When the complex formed by Nb replacing Hf and interstitial F in monoclinic HfO2 (charge -2, spin 1, about C1 symmetry, nucleus: O with 2 Hf at 2.00 to 2.01 Å and 1 Nb at 2.09 Å, 2.09 Å from the atom with the most spin) is calculated with PBEsol on HSE06 geometries (remark: the sign means little, as η is near 1), the ¹⁷O nuclear quadrupole coupling e²Qq/h is 1.72 MHz.

We ran r2SCAN on HSE06 geometries on C on Al's site next to Mg on Al's site in alpha-Al2O3 (R-3c) (charge +2, spin 1, about C1 symmetry, nucleus: O with 4 Al at 1.88 to 2.05 Å, 4.47 Å from the atom with the most spin) and found that its ¹⁷O nuclear quadrupole coupling e²Qq/h is -1.65 MHz and its Voronoi spin population of the atom is 0.204 electrons.